Simulation summary

At the GW (G0W0@r2SCAN) level, Zn4TeSe2S [No. 121] shows a calculated minimum direct energy gap of 2.65 eV, a Z_VBM of 0.79, a renormalisation factor Z at the conduction-band minimum of 0.81, a calculated E_gap with SO coupling of 2.52 eV and a calculated smallest same-k valence-to-conduction gap with SOC of 2.52 eV. At the r²SCAN level, SmCu2Ge2 [No. 139] shows a principal component of the electric field gradient at the copper site of -1.00 ×10²¹ V/m², an EFG asymmetry (Cu) of 0.00, a magnitude of the Cu quadrupole coupling constant of 5.30 MHz, a highest zero-field quadrupole resonance frequency of the Cu nuclei of 2.65 MHz, a principal component of the electric field gradient at the germanium site of 6.35 ×10²¹ V/m² and an EFG asymmetry (Ge) of 0.00.